[VASP (PBEsol with hybrid band edges)] MoS2 (dopant: Nb, doping density: 10^20.67/cm³, growth: 1100 °C at anion share 0.85) (remark: an upper limit): log₁₀ of the concentration of compensating charges in cm⁻³ = 12
[VASP (PBEsol with hybrid band edges)] crystal of GaSb with zinc doping of 10^19.95 per cm³, thermally annealed at 500 °C following 625 °C growth at anion share 1 under hydrogen at 10^−3 bar: log10 of the free hole concentration p in cm⁻³ = 19.95, acceptor level measured from the valence-band edge = 0.0107 eV, log10 concentration at the solubility limit (at./cm³) = 20.45, supersaturation expressed as a chemical potential difference = -0.282 eV
[optB86b-vdW] monoclinic Zr3ICl2 [C2/m]: ΔEf = -1.20 eV/atom
[r2SCAN+rVV10] orthorhombic BiCdO2Br [Cmcm]: volumetric mass density = 7.61 g/cm³, energy relative to competing phases = 44 meV atom⁻¹, E_coh per atom = 3.48 eV/atom
[DFT-PBE] Cu deposited at 365 K and 0.5 ML/s on Pd(100) under −2% strain: adatom diffusion barrier on a flat terrace = 0.634 eV, step-descent barrier = 0.487 eV
[DFT-r2SCAN] trigonal RaAl2Ge2 [P-3m1], (10-11) surface plane: WF = 3.05 eV
[our DFT code (PBE)] layer of Al3GaP2As2 on +0%-strained Ga4PAs3, starting with the cation plane (remark: positive if it keeps its carrier in the second material): VBM offset = 0.450 eV, conduction band discontinuity = 0.0260 eV
[DFT-HSE06] hexagonal CeAuSb [P63/mmc]: calculated band gap Eg = 0.00 eV
[HSE06+D3] ilmenite-type TiSnO3 [R-3]: ΔEf = -2.41 eV/atom
[r2SCAN+rVV10] orthorhombic La2Ni2As [Cmcm]: cell volume per atom = 21.6 Å³/atom
[r2SCAN+rVV10] AcPtSn [Pnma]: calculated band gap Eg = 0.00 eV
[vdW-DF3-opt2] monoclinic PdS6Cl2 [P21/c]: cell volume per atom = 26.2 Å³/atom